First-principles data

At the LDA level, L12 FePt3 (Pm-3m) (+0.8% biaxial strain in the (001) plane) (remark: not the ground state; doubtful) shows an E_MAE (easy axis > 0) of -0.132 meV per atom and a K_MCA (> 0 for an easy axis) of -1.499 MJ/m³. In the lab, FePt3 (chemically disordered, Fm-3m) shows a magnetic anisotropy constant of 0.006 MJ/m³ (film, uniaxial Ku, disordered by ion irradiation).